Simulation summary

* ordered HgS₀.₅Se₀.₅ (space group #115): r2SCAN meta-GGA formation energy -0.2 eV/atom
* ordered Cd₀.₆Zn₀.₄Te (space group #160), uniaxial [112̄0] strain of -1.5%: r2SCAN meta-GGA strain-induced change in total energy 1.100 meV atom⁻¹, uniaxial stress (+ tensile, − compressive) -0.726 GPa
* In₃Al₂P₄Sb (space group #160), under biaxial strain of +3% in the (0001) plane: r2SCAN meta-GGA mean atomic volume 26 Å3/atom
* Cu₂Sc₂SeSTe₂ (space group #5): DFT (PBEsol) B_0 63 GPa
* Al₄PAs₂Sb (space group #160), at a pressure of 1.5 GPa: HSE12s calculated minimum vertical band gap 1.400 eV
* GaAl3N3P (space group Cm), -3% biaxial strain in the (010) plane: HSE06 hybrid DFT calculated minimum vertical band gap 1.501 eV, strain-induced change in total energy 22.16 meV atom⁻¹, mean biaxial stress (tension positive) -9.209 GPa
* GaBP₂ (space group #115), uniaxial [001] strain of -1%: WC mean atomic volume 16 Å3/atom
* Pd₃Se₂ (space group #155): MACE-MPA-0 (machine-learned potential) formation energy -0.3 eV/atom